compound & space group & method & remark & highest-frequency Γ mode without LO–TO splitting [1/cm] \\
\hline
Cs2FBr & No. 225 & WC & without LO-TO splitting & 115 \\